Calculated properties

TiMo₁₁ [No. 65]; r2SCAN; mean atomic volume: 15.6 Å^3/atom
YRh₂Al₅ [No. 71]; r2SCAN; mean atomic volume: 17.4 Å^3/atom
CsRhF4 [P-1]; r2SCAN; mean atomic volume: 18.3 Å^3/atom
SrMg2Ni2 [I4/mmm]; r2SCAN; mean atomic volume: 20.2 Å^3/atom
Sr₃LaNb₃O₁₂ [No. 146]; r2SCAN; mean atomic volume: 13.3 Å^3/atom
Ca₂Cu₃GaGe₄ [No. 115]; r2SCAN; mean atomic volume: 17.7 Å^3/atom
La2NICl2 [C2/m]; r²SCAN+rVV10; mean atomic volume: 27.9 Å^3/atom
TlBi₂MnO₆ [No. 1]; r²SCAN+U; mean atomic volume: 14.3 Å^3/atom